Computed values

Calculations on a gallium arsenide/Ga0.375In0.625P heterostructure, pseudomorphic on GaAs(110) with HSE06 + spin-orbit coupling yield a conduction-band offset (Ga0.375In0.625P minus GaAs) of 0.070 eV, a valence-band offset (GaAs minus Ga0.375In0.625P) of 0.386 eV, a theoretical E_g(GaAs) of 1.304 eV and a theoretical E_g(Ga0.375In0.625P) of 1.761 eV.

Calculations on crystalline AlMo/a-HfSiO4, interfacial oxygen 7 nm⁻² with r2SCAN (remark: a learned potential made the glass) yield a work function Φ of the detached electrode of 4.723 eV and a work of adhesion W_ad for rigid separation of 1.535 J m⁻².

Calculations on Pnma HfSi(110) on F-43m GaAs(100) with r²SCAN+rVV10 with HSE06 band edges (remark: this method failed a lab check: a barrier's change between two metals on one substrate) yield an electron Schottky barrier of 1.09 eV and a hole Schottky barrier of 0.22 eV.

Calculations on a La0.5Y0.5Al0.75In0.25O3/Y0.5La0.5GaO3 heterostructure, pseudomorphic on LSAT(001) with a dielectric-dependent hybrid + spin-orbit coupling yield a valence-band offset (La0.5Y0.5Al0.75In0.25O3 minus Y0.5La0.5GaO3) of 0.068 eV, a theoretical E_g(La0.5Y0.5Al0.75In0.25O3) of 7.036 eV and a theoretical E_g(Y0.5La0.5GaO3) of 6.073 eV.